Calculated properties

We ran r2SCAN+rVV10 on the band of the antisymmetric deformation of CH3 bonded to Mo and Si (the higher in wavenumber of 2 such; 2 modes per cell) at the reacting site before the step Cl* + SiMe3* → SiMe3Cl (earlier: SiMe3Cl dissociates at its bond to Cl) on bare Mo(110) (1.1 nm² cell) (remark: such values missed their lab check in r2SCAN+rVV10) and found that its intensity-weighted band center in the harmonic approximation is 1456 cm^-1 and its harmonic wavenumber with deuterium substituted for hydrogen is 1055 cm^-1.
When the band of the Zr-F stretch of F bonded to two Zr (mixed with the antisymmetric Zr-F stretch of F bonded to three Zr; the higher in wavenumber of 2 such; 8 modes per cell) on fluorinated monoclinic ZrO2(-111), with 18.0 F per nm² (1.3 nm² cell) is calculated with r2SCAN+rVV10 (remark: such values missed their lab check in r2SCAN+rVV10; less sure, as it couples to atoms that were held), the intensity-weighted band center in the harmonic approximation is 538 cm^-1.